First-principles data

formula	system	theory	remark	final-state energy relative to the isolated neutral site and gas-phase H2O [eV]
V_O defect in the interface region of GeO2 on Ge(001)	1.9 Å into the amorphous GeO2 from interface 1, total charge 0, reaction: Ge-Ge + H2O → Ge-OH + H-Ge	HISS	one path at one site in one model; may include a change elsewhere in the stack; the products have a lower arrangement; not checked against measurements	0.59